First-principles data

crystal	system	theory	remark	IP_vert [eV]	adiabatic ionisation energy [eV]	vertical electron affinity EA_v [eV]	adiabatic electron affinity (AEA) [eV]	vertical detachment energy (VDE) of the anion [eV]
gaseous WSCl2	name: dichlorosulfidotungsten	r2SCAN-D4//ωB97X-D3(BJ)	not checked against measurements; a ground state's spin is unsure	8.40	8.16	1.84	1.90	1.97
gaseous MoCl5	name: molybdenum pentachloride	r2SCAN-D4//ωB97X-D3(BJ)	not checked against measurements	8.87	8.88	3.47	3.89	3.92